Computed values

compound & symmetry & functional & result \\
\hline
Ba2Fe2Ge2N & C2/m & r²SCAN & average partial charge on barium by Bader partitioning 1.28 e; average partial charge on iron by Bader partitioning 0.43 e; average partial charge on germanium by Bader partitioning -0.98 e; average partial charge on nitrogen by Bader partitioning -1.45 e \\
SmYb4O(BO3)3 & Cm & r²SCAN & average partial charge on samarium by Bader partitioning 2.18 e; average partial charge on ytterbium by Bader partitioning 1.67 e; average partial charge on boron by Bader partitioning 2.38 e; average partial charge on oxygen by Bader partitioning -1.60 e \\
ordered CaTe0.5Se0.5 & P4/mmm & r2SCAN+rVV10 & average partial charge on calcium by Bader partitioning 1.49 e; average partial charge on tellurium by Bader partitioning -1.46 e; average partial charge on selenium by Bader partitioning -1.52 e \\
Cu2AuIn & Pmmn & r²SCAN & average partial charge on copper by Bader partitioning 0.08 e; average partial charge on gold by Bader partitioning -0.76 e; average partial charge on indium by Bader partitioning 0.59 e \\
TiTa3N4 & Pm-3m & r²SCAN & average partial charge on titanium by Bader partitioning 1.68 e; average partial charge on tantalum by Bader partitioning 2.01 e; average partial charge on nitrogen by Bader partitioning -1.93 e \\
Li2TlF5 & Cmcm & r²SCAN & average partial charge on lithium by Bader partitioning 0.92 e; average partial charge on thallium by Bader partitioning 1.94 e; average partial charge on fluorine by Bader partitioning -0.76 e \\
Ca2MnSbO6 & P-1 & r2SCAN+U & average partial charge on calcium by Bader partitioning 1.61 e; average partial charge on manganese by Bader partitioning 1.86 e; average partial charge on antimony by Bader partitioning 3.04 e; average partial charge on oxygen by Bader partitioning -1.35 e \\
WMo & P21/m & r²SCAN & average partial charge on tungsten by Bader partitioning -0.11 e; average partial charge on molybdenum by Bader partitioning 0.11 e \\
Zn4Ga2Al3 & P3m1 & r²SCAN & average partial charge on zinc by Bader partitioning -0.14 e; average partial charge on gallium by Bader partitioning -0.17 e; average partial charge on aluminum by Bader partitioning 0.31 e \\
C6H18SSi2 & C2/c & r2SCAN+rVV10 & average partial charge on silicon by Bader partitioning 2.88 e; average partial charge on carbon by Bader partitioning -0.80 e; average partial charge on hydrogen by Bader partitioning 0.03 e; average partial charge on sulfur by Bader partitioning -1.45 e \\
Ba3Mg9Ag2 & Immm & r²SCAN & average partial charge on barium by Bader partitioning 1.05 e; average partial charge on magnesium by Bader partitioning 0.27 e; average partial charge on silver by Bader partitioning -2.80 e \\
minrecordite (CaZn(CO3)2) & - & r²SCAN & average partial charge on calcium by Bader partitioning 1.67 e; average partial charge on zinc by Bader partitioning 1.46 e; average partial charge on carbon by Bader partitioning 2.37 e; average partial charge on oxygen by Bader partitioning -1.31 e \\
Sc2PdAl & Fm-3m & r²SCAN & average partial charge on scandium by Bader partitioning 1.50 e; average partial charge on palladium by Bader partitioning -1.88 e; average partial charge on aluminum by Bader partitioning -1.12 e \\
Mg2PdSn & P4/mmm & r²SCAN & average partial charge on magnesium by Bader partitioning 1.56 e; average partial charge on palladium by Bader partitioning -2.01 e; average partial charge on tin by Bader partitioning -1.11 e \\
Ru2AlP & Cmcm & r²SCAN & average partial charge on ruthenium by Bader partitioning -0.87 e; average partial charge on aluminum by Bader partitioning 1.98 e; average partial charge on phosphorus by Bader partitioning -0.23 e \\
Sr4Fe3MoO12 & P4/mmm & r2SCAN+U & average partial charge on strontium by Bader partitioning 1.64 e; average partial charge on iron by Bader partitioning 1.94 e; average partial charge on molybdenum by Bader partitioning 2.92 e; average partial charge on oxygen by Bader partitioning -1.28 e \\